1. RbAlF4 (rubidium tetrafluoroaluminate) (No. 59): GGA-PBE energy relative to the P4/mbm structure 0.00 meV/atom
2. CsGeI3 (cesium triiodogermanate) (No. 62): MACE-MPA-0 (machine-learned potential) energy relative to the P4/mbm structure -0.85 meV/atom
3. SnZrSr2O6 (No. 225): GGA-PBEsol energy relative to the P4/mbm structure 21.22 meV/atom
4. BaKI3 (No. 148): WC energy relative to the P4/mbm structure -67.77 meV/atom
5. SrHfO3 (strontium hafnium oxide) (No. 63): MACE-MPA-0 (machine-learned potential) energy relative to the P4/mbm structure -8.60 meV/atom
6. Sr2GaSbO6 (Fm-3m): GGA-PBEsol energy relative to the P4/mbm structure -5.43 meV/atom